Computed values

RhGaSe3, Sn substitutional on Ga (Sn_{Ga}) in a sheet, 1 out of 4 / HSE12s / computed energy separation between the highest filled and lowest empty states 0.000 eV
CdInGaO4 (Cm), F substitutional on O (F_{O}) (next to 2 Cd, 1 Ga and 1 In), 1 out of 16 / PBEsol / computed energy separation between the highest filled and lowest empty states 0.000 eV
InGa4NAs4 (R3m), neutral N vacancy (V_{N}), simulation box of 40 atoms / PBEsol / computed energy separation between the highest filled and lowest empty states 0.000 eV
M-YTaO4 (C2/c), Mo substituting for Y, 1 in 8 / r²SCAN+D3(BJ)-ATM / computed energy separation between the highest filled and lowest empty states 2.008 eV
In2Al6SnSb7 (Imm2), middle dopant–dopant configuration / HSE06 / computed energy separation between the highest filled and lowest empty states 0.000 eV
GdFeO3-type YTiO3, Ru substitutional on Ti (Ru_{Ti}), 1 out of 8 / HSE12s / computed energy separation between the highest filled and lowest empty states 1.383 eV / total spin moment ms of the cell 6 μB / largest on-site spin moment 0.754 μB
InGaZnO4 (R3m), Be substituting for Ga, 1 in 4 / HSE06 / computed energy separation between the highest filled and lowest empty states 1.661 eV / total spin moment ms of the cell 1 μB / largest on-site spin moment 0.699 μB
In5GaAsSb5 (P3m1) / HSE06 (remark: doubtful: the run may have ended in a false, metastable or unconverged electronic or spin state) / computed energy separation between the highest filled and lowest empty states 0.000 eV
L12 Pd3Sn (Pm-3m), Bi substituting for Pd, 1 in 24 / HSE06 / computed energy separation between the highest filled and lowest empty states 0.000 eV
BeB2C2 (Pmmn), neutral B on the C site (B_{C}) (site 1 of 3), simulation box of 40 atoms / r²SCAN+rVV10 / computed energy separation between the highest filled and lowest empty states 0.000 eV
MnPt3O6 (Cmmm), neutral Pt vacancy (V_{Pt}) (6-fold site), simulation box of 30 atoms / HSE06 (remark: not the ground state) / computed energy separation between the highest filled and lowest empty states 0.000 eV / total spin moment ms of the cell 11 μB
SnH2F2 (P2_1), In substitutional on Sn (In_{Sn}), 1 out of 6 / GW (G0W0 from r²SCAN) / computed energy separation between the highest filled and lowest empty states 2.921 eV